Computed values

Compound  Symmetry  System  Functional  WF [eV]
rock-salt tin monophosphide  Fm3̄m  (111) slab, outermost layer Sn, subsurface P  r²SCAN  4.52